Simulation summary

Mo2Ir3B5 (space group Imm2) by r²SCAN => rigidity modulus 190 GPa, modulus of elasticity in tension 473 GPa, lateral contraction ratio ν 0.25, D_calc 12.9 g/cm³, bulk modulus under hydrostatic loading 309 GPa, A_U 0.11